Crystal; Case; Theory; Remark; Result
the first intermediate in the aqueous cleavage of the Ge-O bond of Ge(OH)-OGeOH (a cluster model of GeO) by H3PO4; "3 further explicit waters, etchant at 1 mol/L, associative path; at this point: adduct"; B3LYP-D4/C-PCM; -; d(Ge–O) for the bond to the leaving group 1.899 angstrom
bare Co(0001); N atom (bonded to 3 Si, and to Co of the surface) of intact adsorbed trisilylamine, coverage 1.19 per nm²; r²SCAN ΔSCF on r²SCAN+rVV10 geometries; "not checked against measurements; at best metastable, as a reacted form is lower"; "XPS chemical shift of N 1s vs. N bonded to 3 Si in SiH₃(NSi₂H₆)(g) (adsorbate-free surface work function added) -1.55 eV; initial-state N 1s binding energy shift (vs. N bound to 3 Si in gaseous SiH₃(NSi₂H₆), work function of the adsorbate-free surface added) 1.34 eV; final-state (FS) term of the N 1s CLS (ref. N bound to 3 Si in SiH₃(NSi₂H₆) gas, adsorbate-free surface WF added) -2.89 eV"
bare In0.5Ga0.5As(110); etch step COF2(g) → COF (on 1 As) + F (on 1 In) (COF2 breaking its C-F bond), 1.46 nm² cell; HSE06-D3(BJ)//r²SCAN+rVV10; "not checked against measurements; the alloy is an ordered stand-in; the path starts from an adduct; the saddle covers only a later part of the step; the saddle covers only part of the step"; backward barrier 0.46 eV
amorphous SiO₂ bearing 1.4 free OH groups per nm²; ligand transfer O* + COF2 → O-COF* + F*, which hands F to a top Si atom (originally bonded to 4 O), 1.45 nm² cell; transition-state theory on rev-vdW-DF2//r²SCAN+rVV10; "not checked against measurements; one patch of a glass that a learned potential made; the site is in a strained three-membered ring; the surface is metastable, as it has a lower form"; "log10 of the gas-surface reaction rate per open site in s⁻¹ at 1 Torr and 150 °C, gas phase as the initial state -10.3; log10 of the gas-surface reaction rate per open site in s⁻¹ at 1 Torr and 250 °C, gas phase as the initial state -8.2; log10 of the gas-surface reaction rate per open site in s⁻¹ at 1 Torr and 350 °C, gas phase as the initial state -6.6; log10 of the surface reaction rate constant in s⁻¹ at 150 °C, from the adsorbed state -2.7; log10 of the surface reaction rate constant in s⁻¹ at 250 °C, from the adsorbed state 0.0; log10 of the surface reaction rate constant in s⁻¹ at 350 °C, from the adsorbed state 1.8"
Pt(111)/w-AlN(0001)/Pt(111) capacitor in short circuit; 8 cation planes thick, fcc Pt strained to fit the film, abrupt single-domain model, with 1/3 N added for each outermost cation at its top interface; TASK on r²SCAN+rVV10 geometries; "not checked against measurements; an electrode reconstructed"; Δ[(φ_n,top + φ_n,bottom)/2] between polarization states (up − down) 0.20 eV
single Zr adatom on clean ZrN(100); -; r²SCAN+rVV10; the program warned about an electronic state; "minimum adatom–N distance in the ground-state adsorption geometry 2.08 angstrom; elevation above the unadsorbed surface's outermost atom at the energetically lowest site 2.02 angstrom; Bader charge at the most stable site 0.14 e; adatom local spin magnetic moment, magnitude, by Hirshfeld analysis at the energetically most favorable site 1.05 μB"
reaction of Hf(CH₃O)Cl₃ with CH₃OH to form Hf(CH₃O)₂Cl₂ and HCl in the gas phase; -; CCSD(T)//ωB97X-D3(BJ); the same calculation in ωB97M-V missed its lab check on transition metals' reaction enthalpies; enthalpy of reaction at 298 K 6.0 kJ/mol
amorphous In-Zn oxide (In:Zn = 1:3); "Zn atom (bonded to 4 O; 3.51 Å from the defect) at an O vacancy holding two H (charge 0; as two H on metals; the missing O was bonded to 3 In and 1 Zn; nearest metals In at 1.7 Å, Zn at 2.3 Å, In at 2.4 Å, In at 2.7 Å and In at 3.6 Å)"; LAK on r²SCAN geometries; "such values missed their lab check; a learned potential made the glass"; ⁶⁷Zn NMR quadrupolar coupling parameter C_Q -12.6 MHz